| Compound | Space group | Method | States at the Fermi level [per eV per atom] |
|---|---|---|---|
| SrPdGeN | P4/nmm, #129 | r2SCAN | 0.24 |
| BaCuF₆ | R3̄m, #166 | r2SCAN | 0.56 |
| La₃Ga₄Al₂ | C2/m, #12 | r2SCAN | 0.47 |
| SrNi₂Rh₃ | P6/mmm, #191 | r2SCAN | 1.03 |